First-principles data

amorphous InGaZnO₄ cooled from the melt at 3 K/ps, Zn atom (neighbours O at 1.91, 1.93, 2.00 and 2.16 Å; H at 1.67 Å; nearest metal Zn at 2.81 Å; 1.67 Å from the defect) at interstitial H (charge 0; as H on metal; nearest metals Zn at 1.7 Å, Zn at 1.7 Å, Ga at 2.8 Å, In at 3.1 Å and In at 3.2 Å)
functional: HSE06 on r²SCAN geometries
remark: a learned potential made the glass; the structure isn't a minimum in HSE06; the isotropic part lacks core polarization; this form is never the stable one in HSE06
isotropic ⁶⁷Zn hyperfine coupling: -66.7 MHz
principal ⁶⁷Zn hyperfine value (smallest in size): -55.6 MHz
principal ⁶⁷Zn hyperfine value (middle in size): -58.7 MHz
principal ⁶⁷Zn hyperfine value (largest in size): -85.7 MHz

clean GaAs(001)-(2×4)β2, reaction PH2C(CH3)3(g) → PHC(CH3)3* + H* (dissociative adsorption; PHC(CH3)3 goes to the Ga atom and H to the As atom) at a threefold atom at the trench's edge and the dimer atom that it bears (bare Ga and bare As), 2.55 nm² simulation cell
functional: RPBE//r²SCAN+rVV10
remark: r2SCAN+rVV10 missed its lab check on barriers
activation barrier (from the adsorbed state): 1.17 eV
transition-state energy (relative to the separated reactants): 0.89 eV
reverse barrier: 0.51 eV